First-principles data

1. silver iodide-IV: phonons at Γ and the response to a field (r2SCAN+rVV10) static dielectric constant used in AMSET 8.3, effective polar phonon frequency in energy units 12 meV
2. orthorhombic cadmium selenate (CdSeO4) (Pmn2_1): r2SCAN r2SCAN electronic dielectric constant 3.35